Calculated properties

Calculations on CH2C(O)CC(CH)O adsorbed on the Ir(211) surface with rev-vdW-DF2 yield a shortest C–Ir bond length between adsorbate and surface of 2.05 Å, a shortest O–Ir bond length between adsorbate and surface of 2.10 Å, a maximum C-C bond length within the adsorbate of 1.51 Å and a longest intra-adsorbate C-O bond length of 1.28 Å.